Computed values

Within r2SCAN, Y2PdNiBi2 (R3m) is found to have an a-axis length of 4.649 Å and a lattice parameter c of 22.79 Å.